- layer of Ga$_{19}$In$_{17}$N$_{36}$ 10 nm thick containing calcium impurities: drift-diffusion with HSE06 capture coefficients and radiative matrix elements log₁₀ IQE at 10 A/cm² 1.88 %